| Compound | Symmetry | Theory | Highest thickness-shear piezoelectric coupling K² [%] | max. e31,f (clamped film) [C m⁻²] | Highest figure of merit for piezoelectric energy harvesting [GPa] |
|---|---|---|---|---|---|
| Cu₈Fe₂O₅(PO₄)₄ | C2 | r2SCAN+U and HSE06 | 0.3 | 0.18 | 0.29 |
| AgGaSnSe4 | I-4 | r2SCAN+rVV10 and r2SCAN | 1.3 | 0.17 | 0.33 |
| MgS | R3m | r2SCAN meta-GGA | 7.4 | 0.45 | 3.4 |
| TlSrVO₄ | P2₁2₁2₁ | r2SCAN meta-GGA | 0.3 | 0.18 | 0.2 |
| wurtzite aluminum arsenide | P6₃mc | r2SCAN meta-GGA | 0.0 | 0.01 | 0 |
| Co₃VSe₂S₂ | Cmm2 | r2SCAN and HSE06 | 0.1 | 0.07 | 0.05 |
| MgGaF5 | C2221 | r2SCAN meta-GGA | 3.3 | 0.53 | 5.0 |
| KGeON | Pca2₁ | r2SCAN meta-GGA | 0.5 | 0.18 | 0.48 |
| NaGdCoWO6 | P21 | r2SCAN+U and HSE06 | 2.6 | 0.46 | 1.2 |
| CaTaO₂N (calcium tantalum oxynitride) | Pmc2₁ | r2SCAN meta-GGA | 14.3 | 2.58 | 7.8 |
| P2TeSe6 | R3 | r2SCAN+rVV10 and r2SCAN | 10.1 | 0.85 | 2.7 |
| TmAgSe₂ | P2₁2₁2₁ | r2SCAN meta-GGA | 0.3 | 0.14 | 0.13 |